Simulation summary

Br3 In1 Mg1(001) surface in Pnma, No. 62, 15.1 Å film
functional: PET-OMAD-S (machine-learned potential)
surface energy: 0.07 J m-2

Al6 Cu3 Ni2 Pt1 in I4mm, No. 107, In_Al (next to 6 Al, 2 Cu, 4 Ni and 2 Pt), 16.7% In
functional: r2SCAN
density of states within about 0.4 eV of the Fermi energy: 0.266 states/eV per atom

Ge8 Pb2 S1 Se3 Te6 in Cm, No. 8
functional: r2SCAN
V/N: 27.4 A^3/atom

Cd1 Cl6 Rb2 Sn1(10-10) surface in R-3, No. 148, 6.6 Å film
functional: rVV10
ionisation energy: 5.86 eV

Cr4Fe5 in I4/mmm, (100) surface, 8.3 Å film
functional: PBEsol
remark: doubtful
net magnetization: 1.00 μ_B/atom

Ca1 Hf1 Mg14 in P-6m2, No. 187, Li_Mg (next to 2 Ca and 10 Mg), 1 in 28
functional: PBEsol
ΔE_sub: -0.01 eV

In3 Se8 Sn3 in R-3m, No. 166, Sn_Se⁰ (next to 2 In and 2 Sn), 28-atom cell
functional: r2SCAN+D3(BJ)
density of states within about 0.4 eV of the Fermi energy: 0.171 states/eV per atom

Cd1 Ge1 In2 Se4 in I-42m, No. 121
functional: r2SCAN0
V/N: 27.2 A^3/atom